Calculated properties

compound; symmetry; system; functional; remark; result
orthorhombic B2 Co1 Mn3; Fmm2, No. 42; -; PBEsol; -; "density of electronic states g(E) within roughly 0.4 eV on either side of the Fermi level 1.110 states/eV per atom; spin polarisation near the Fermi level 33.19 %; isotropic shear modulus μ (Hill approximation) 145.1 GPa; Young's modulus (Voigt–Reuss–Hill average) 376.9 GPa; maximum zone-centre phonon frequency ω_max of the modelled cell 608.8 1/cm; maximum atom-resolved spin moment 0.955 μ_B"
tetragonal Ga1 Nb1 O6 Sr2; I4/m, No. 87; -; LDA; doubtful; hole conductivity effective mass (directional harmonic mean) 1.695 m_e
Rb2MgGeTe4; I-42m; +1.6% biaxial strain in the (100) plane, other dimensions held; r2SCAN; without LO-TO splitting; maximum zone-center phonon frequency (no LO-TO splitting) 257 1/cm
HfZrTi2Ta4Ge4; Amm2; -; r2SCAN; doubtful: the cell and its end members may not have kept one structure; enthalpy of mixing ΔH_mix from the I4mm end members HfTiTa2Ge2 and ZrTiTa2Ge2 0.241 meV/atom
trigonal Cl6 K1 Mg1 Rh1; P312, No. 149; fixed RbMgRhCl6 cell; evGW0@PBEsol; -; theoretical lowest direct bandgap 4.519 eV
TaW3Ni2; Fmm2; -; MACE-MPA-0 (machine-learned potential); -; "polycrystalline shear wave velocity 2.139 km s⁻¹; Debye temperature from elastic constants 294.8 K"
hexagonal Hg1 K1 Sb1; P6_3/mmc, No. 194; -; r2SCAN; -; E_form -0.47 eV per atom
tetragonal Ba1 Hf1 N2; I-42d, No. 122; -; OFR2; -; average volume per atom 18.7 Å³/atom
tetragonal C5 Si3 Ti2; I-4m2, No. 119; -; BEEF-vdW; -; E_form -0.18 eV per atom
hexagonal Ag1 Cu1; P-6m2, No. 187; -; BEEF-vdW; -; "density of electronic states g(E) within roughly 0.2 eV on either side of the Fermi level 0.309 states/eV per atom; average electron speed at the Fermi level 11.60 10⁵ m/s; ħω_p (directional average) 8.571 eV; unscreened plasma energy in the basal plane 8.602 eV; c-axis Drude plasma frequency 8.510 eV; orientation-averaged ρλ product 8.067 10⁻¹⁶ Ω m²"
cubic In1 Ta3; Pm-3n, No. 223; -; r2SCAN+SOC; -; "density of electronic states g(E) within roughly 0.2 eV on either side of the Fermi level 1.401 states/eV per atom; relative energy E_rel (reference: P4/mmm structure) 76.58 meV/atom"
ZrGe2O6; P-31m; -; LDA; doubtful; electron effective mass 0.84 m_e